Calculated properties

O vacancy with 2 N in place of 2 O beside it near the interface of monoclinic HfO2(001) on amorphous SiO2, 0.7 Å into the monoclinic HfO2 from interface 1 by HSE06 (remark: one site in one model; involves a charge at which two N have bonded as N2 or its anion; the defect moves or rebonds away from this site; this method missed its lab check) -> isotropic part of the 14N hyperfine tensor at the atom with the largest spin, charge state +5 47.3 MHz
Ga vacancy near the interface of coherently strained Al0.5Ga0.5N on GaN(0001), 6.2 Å into the GaN from interface 1, the Ga face, (0001), of GaN against Al0.5Ga0.5N, at a site bonded to 4 N by HSE06 (remark: one site in one model; the defect moves or rebonds away from this site; this method missed its lab check) -> isotropic part of the 14N hyperfine tensor at the atom with the largest spin, charge state +2 67.0 MHz
N_O with an additional F near the a-SiO2/a-InGaZnO4 interface, model 2, 1.5 Å into the amorphous InGaZnO4 from interface 1 by HSE06 (remark: one site in one model; the defect moves or rebonds away from this site; its depth differs with its charge; this method missed its lab check) -> isotropic part of the 14N hyperfine tensor at the atom with the largest spin, charge state +3 45.3 MHz